First-principles data

## trigonal NaIrS2 [P3m1, No. 156]
TASK results
average electron effective mass: 0.49 m₀